| compound | space group | case | functional | remark | result | measured |
|---|---|---|---|---|---|---|
| Rh7B3 | P6_3mc | nitrogen in an interstitial position | r2SCAN | - | binding energy of an extra nitrogen atom to the host lattice -1.53 eV; effective volume of one added nitrogen atom 11.0 Å³; change in total magnetic moment of the cell on adding one N atom 0.00 μB | - |
| Tl2TiO3 | Pnma | - | r2SCAN | - | heat of formation -2.08 eV atom⁻¹ | - |
| Zn2Ti3O8 | P6_3mc | - | DD-r2SCANH with spin-orbit coupling | - | calculated Eg 4.51 eV | - |
| CaGa2O4 | Pna21 | - | the study of doping limits (r2SCAN, against HSE06's band edges) | - | CBM energy minus n-type Fermi-level pinning energy -0.13 eV; p-type Fermi level limit above Ev 1.50 eV | - |
| andalusite-type Al2GeO5 | - | silver in an interstitial position | r2SCAN | - | binding energy of an extra silver atom to the host lattice -2.77 eV; effective volume of one added silver atom 3.8 Å³; change in total magnetic moment of the cell on adding one Ag atom 1 μB | - |
| TaBe8Sn3Si4As16 | I-4 | - | HSE06 | - | calculated Eg 0.87 eV | - |
| alpha-ThC2 | C2/c | - | r2SCAN+rVV10 | - | heat of formation -0.40 eV atom⁻¹ | formation enthalpy -117.2 kJ/mol, or -0.4049 eV/atom (monoclinic, 298 K) |
| MgAlON | Pca2_1 | (0 1 0) facet, against: water | DD-RSH-CAM, as a correction to r2SCAN | - | DD-RSH-CAM ionization potential 5.58 eV; DD-RSH-CAM electron affinity -0.07 eV | - |
| Lu6TaBi2 | P-62m | (21-30) facet | r2SCAN | - | E_surf 0.98 J/m2 | - |
| AuInSe2 | I-42m | - | HSE06 | - | calculated minimum vertical gap between the valence and conduction bands 2.71 eV; calculated fundamental gap including spin–orbit effects 2.23 eV | - |
| TlIn5Se7 | P2_1/m | temperature: 300, doping: 20 | r2SCAN with spin-orbit coupling | - | electron m*_cond at n = 10²⁰ cm⁻³ and 300 K 0.43 m_e; maximum n-type power factor at 300 K (τ = 10 fs) 3.1 μW/(cm K²); maximum n-type power factor along the best axis at 300 K (τ = 10 fs) 5.3 μW/(cm K²); hole m*_cond at p = 10²⁰ cm⁻³ and 300 K 0.66 m_e; p-type PF_max (300 K, τ = 10 fs) 2.9 μW/(cm K²); maximum p-type power factor along the best axis at 300 K (τ = 10 fs) 4.4 μW/(cm K²) | - |
| KC3O4N3 | P21/m | - | r2SCAN | - | volume per atom 14.2 A^3/atom | - |
| Ba8Nb7VO28 | Cm | - | HSE06 | - | calculated Eg 5.40 eV | - |
| Ta2P4O15 | P2_1 | - | r2SCAN | - | depth of the hole polaron level 2.84 eV; self-trapping energy EST of a hole 1.265 eV | - |
| Mg2RhZn3 | R-3m | - | r2SCAN+rVV10 | - | magnetic moment 0.00 μ_B/atom | - |
| MgBeO2 | I-42d | (1 0 2) facet | r2SCAN | - | E_surf 1.40 J/m2 | - |
| Fe5B6 | Cmmm | (1 3 1) facet | r2SCAN+rVV10 | - | E_surf 2.15 J/m2 | - |
| cubic perovskite strontium metasilicate | - | - | the study of doping limits (r2SCAN, against HSE06's band edges) | - | CBM energy minus n-type Fermi-level pinning energy 0.60 eV; p-type Fermi level limit above Ev 0.85 eV | - |
| YFe10Si2 | C2/m | - | r2SCAN | - | K0 130 GPa | - |
| MgIrO4 | P2_1/c | - | PBEsol | - | D_calc 7.23 g/cc; formation energy with respect to competing phases 61 meV atom⁻¹; density of states at the Fermi level 0.50 per eV per atom | - |
| Tb5NiPb3 | P6_3/mcm | - | r2SCAN | - | D_calc 10.04 g/cc; formation energy with respect to competing phases 18 meV atom⁻¹; density of states at the Fermi level 0.78 per eV per atom | - |
| olivine-type NaSmGeO4 | - | - | the study of doping limits (r2SCAN, against HSE06's band edges) | - | CBM energy minus n-type Fermi-level pinning energy 0.66 eV; p-type Fermi level limit above Ev 1.66 eV | - |
| Rh7Te10 | P-1 | - | r2SCAN | - | heat of formation -0.43 eV atom⁻¹ | - |
| Ni7Ge3 | C2/m | - | r2SCAN | - | D_calc 9.22 g/cc; formation energy with respect to competing phases 39 meV atom⁻¹; E_coh per atom 4.62 eV atom⁻¹; density of states at the Fermi level 0.49 per eV per atom | - |
| Mg2Cu | Fddd | (0 1 3) facet | r2SCAN | - | E_surf 1.02 J/m2 | - |
| KAlTe2 | I4/mcm | - | r2SCAN | - | K0 21 GPa | - |
| Ta2VOs | Fm-3m | (111) surface | r2SCAN | - | electron work function 3.71 eV | - |
| Hg2CdTe3 | Cc | - | r2SCAN+rVV10 | - | heat of formation -0.28 eV atom⁻¹ | - |
| Ni7RhGe8 | P-1 | - | r2SCAN | - | shear modulus G 70 GPa; Young's modulus 183 GPa | - |
| ScRuAl | P4/nmm | - | r2SCAN | - | shear modulus G 78 GPa; Young's modulus 191 GPa | - |
| Ba6Ga2O8(O2) | I4/m | (101) surface | the study of adsorption in HSE06+D4 (starting from r2SCAN's structures) | at this coverage | ΔE_H* (HSE06+D4) 0.211 eV | - |
| AgCr5S8 | P2_1/m | - | HSE06 | - | calculated minimum vertical gap between the valence and conduction bands 1.38 eV | - |